Simulation summary

Y7Pt2Se2 (Imm2), neutral Pt vacancy, 33-atom cell, from the pure elements
functional: r2SCAN
energy of formation: 3.81 eV

Ge4Si7C (R3), neutral Si vacancy (site 5 of 5), 24-atom cell, from the pure elements
functional: r2SCAN
energy of formation: 1.92 eV